Computed values

When the etch step (*O)3SiF + CF3(g) → (*O)2SiF(CF3) + *O• (CF3• breaking the Si-O back bond, from the Si side) on α-cristobalite SiO2(101) with a surface fluorine density of 4.9 nm⁻² (computational cell spanning 1.63 nm² in the surface plane) is calculated with HSE06-D3(BJ)//r2SCAN+rVV10 with a ωB97M-V cluster correction (remark: r2SCAN+rVV10 missed its lab check on barriers; a lower path may exist; semilocal DFT tends to lower or remove radicals' barriers), the Ea (from the adsorbed state) is 2.70 eV, the ΔETS vs. isolated reactants is 2.55 eV, the reverse barrier is 0.32 eV and the overall Ea (max. rise from any state to a later state) is 2.70 eV.